ThSi2-type YSi2 (I41/amd), (110) surface, 5.5 Å film by GGA-PBEsol -> γ_surf 0.96 J m-2
AcCsS2 (R-3m), point defect As_S, site fraction 1/14 by LDA (remark: doubtful: it includes the strain energy of another functional's geometry) -> substitution energy E_sub 3.49 eV
ZnBeTe2 (Pmc2_1) by r2SCAN+rVV10 -> volume per atom 25.1 Å3/atom
In4ScYN6 (C2/m) by PET-MAD-S 1.6 (machine-learned potential) -> incompressibility 171 GPa
Rh2MnMg (P4/mmm) by PBEsol+DMFT -> maximum PM-phase persistent d-shell moment 3.693 Bohr magnetons, largest equal-time local magnetic moment of any d shell 3.844 Bohr magnetons
LaY2PS2 (P1) by PET-MAD-S 1.6 (machine-learned potential) -> volume per atom 23.3 Å3/atom
4H-AgI by r2SCAN+D3(BJ) -> average electron effective mass 0.25 m_e; vs expt.: AgI (phase not stated): electron mass = 0.53 m_e (weighted average over directions)
TaSr4SbN2O6 (Amm2) by GGA-PBEsol -> ΔE_mix vs. Cmcm Sr2TaNO3 and Cmcm Sr2SbNO3 -26.70 meV/atom
NiTiZr2 (P4mm) by MACE-MPA-0 (machine-learned potential) -> incompressibility 106 GPa
Sc3RhCo2 (P4/mmm) by GGA-PBEsol -> degree of spin polarisation around EF 24.92 %, G_Hill 62.09 GPa, Hill-averaged Young's modulus 161.7 GPa, stiffness matrix element C11 225.2 GPa, stiffness matrix element C12 93.41 GPa, stiffness matrix element C13 88.38 GPa
ZnHgSe2 (Cm) by SevenNet-0+D3(BJ) (machine-learned potential) -> volume per atom 26.0 Å3/atom
SnAu2Sb (R-3m) by SCAN+rVV10 -> average DOS within approximately ±0.2 eV of the Fermi level 0.456 states/eV per atom, average Fermi velocity 10.48 10⁵ m/s